Crystal & Symmetry & System & Method & Result \\
\hline
HfZnAl2 & P4/mmm & (212)-oriented surface & r2SCAN+rVV10 & work function Φ 4.26 eV \\
CaAg2Al3 & P6/mmm & (10-10)-oriented surface & r2SCAN meta-GGA & E_surf 1.00 J/m² \\
V2AlC MAX phase & P63/mmc & - & r2SCAN meta-GGA & net magnetic moment μ 0.00 μ_B/atom \\
Fe2Co3Si & P-3m1 & (01-12)-oriented surface & r2SCAN meta-GGA & work function Φ 4.86 eV \\
Sc2Rh3Ge5 & Cmc21 & - & r2SCAN meta-GGA & Δω = ω(compressed) − ω_0 of the highest Raman-active mode at 1% linear compression 13.5 cm⁻¹ \\
Cu2TiSe3 & C2/m & - & r2SCAN meta-GGA & density ρ 5.83 g cm⁻³; E_compound − E_competing phases -2 meV/atom; cohesive energy E_c 4.11 eV/atom \\
Ca4GaSi3 & Pmm2 & - & G₀W₀@r2SCAN & G0W0 electron lifetime at 2 eV 5.2 fs; hot-electron inelastic mean free path at 2 eV calculated with G0W0 2.05 nm; hot-electron inelastic mean free path at 5 eV calculated with G0W0 0.5 nm; G0W0 hole lifetime at 2 eV 4.4 fs; inelastic scattering length of holes at 2 eV in the G0W0 approximation 1.5 nm \\
LaSiBO5 & P31 & - & r2SCANh & high-frequency relative permittivity 3.17; min. optical phonon freq. (Γ point) 80 cm⁻¹; wavenumber of the highest vibrational mode at the Brillouin zone center with TO–LO splitting 1161 cm⁻¹ \\